Computed values

## Hf2S (P63/mmc)
PBEsol with spin–orbit coupling results
superconducting temperature at other mu star (0.10): 0.14 K
superconducting temperature at other mu star (0.16): 0.00 K

## AlNb₆Te (Pm3̄)
PBEsol with spin–orbit coupling results
superconducting temperature at other mu star (0.10): 25 K
superconducting temperature at other mu star (0.16): 19 K

## La6Sn3O2 (I4/mmm)
PBEsol with spin–orbit coupling results
superconducting temperature at other mu star (0.10): 0.00 K
superconducting temperature at other mu star (0.16): 0.00 K

## AlCu₆Ge (Pmm2)
r²SCAN results
superconducting temperature at other mu star (0.10): 0.00 K
superconducting temperature at other mu star (0.16): 0.00 K

## Ca2Pt3ZnSi4 (P-4m2)
PBEsol with spin–orbit coupling results
superconducting temperature at other mu star (0.10): 1.9 K
superconducting temperature at other mu star (0.16): 0.65 K

## CuNiHfSi₂ (I4̄m2)
r²SCAN results
superconducting temperature at other mu star (0.10): 0.00 K
superconducting temperature at other mu star (0.16): 0.00 K

## Sc4RuZnGa2 (R-3m)
r²SCAN results
superconducting temperature at other mu star (0.10): 0.00 K
superconducting temperature at other mu star (0.16): 0.00 K

## rhodium diselenide (Pnma)
GGA-PBEsol results
superconducting temperature at other mu star (0.10): 0.00 K
superconducting temperature at other mu star (0.16): 0.00 K

## La₆As₂P₃Se (C2/m)
r²SCAN results
superconducting temperature at other mu star (0.10): 0.00 K
superconducting temperature at other mu star (0.16): 0.00 K

## Ru7B3 (P63mc)
r²SCAN results
superconducting temperature at other mu star (0.10): 14 K
superconducting temperature at other mu star (0.16): 9.6 K

## Pt₂PdSc (P4/mmm)
r²SCAN results
superconducting temperature at other mu star (0.10): 0.00 K
superconducting temperature at other mu star (0.16): 0.00 K

## ThNi2B2C (I4/mmm)
PBEsol with spin–orbit coupling results
superconducting temperature at other mu star (0.10): 5.9 K
superconducting temperature at other mu star (0.16): 2.6 K